Calculated properties

At the HSE level, YRhH6 (space group R-3m) shows an electron effective mass m* of 0.50 m0.